First-principles data

At the r²SCAN+rVV10 level, the reaction Si2H6(g) + H* → Si2H5* + H2(g) (exchange with a surface group; the molecule's Si atom gives one of its own H atoms to the leaving group, and takes the surface's) at a surface Si atom on H-terminated Si(111) (in-plane supercell area of 1.15 nm²) shows a μz(TS) − μz(initial surface) per cell with z pointing out of the surface of 0.06 e Å and a shift in the cell's dipole toward the vacuum after the step and purge of any gaseous product, referenced to the pre-step surface of 0.00 e Å.

At the r²SCAN+rVV10 level, the etch step (*O)3Si(OH) + H3PO4(g) → (*O)2Si(OH)(OPO(OH)2) + *OH (H3PO4 breaking the Si-O back bond) on amorphous SiO2 with 4.1 OH per nm² (at the Si that starts bonded to O at 1.59, O at 1.62, O at 1.64 and O at 1.65 Å, whose 1.65 Å bond breaks, 1.45 nm² cell) (remark: one patch of a glass that a learned potential made; one site of one small amorphous model; the surface is metastable, as it has a lower form) shows a change in outward dipole moment per cell from the initial surface to the adsorbed products of 0.64 e Å.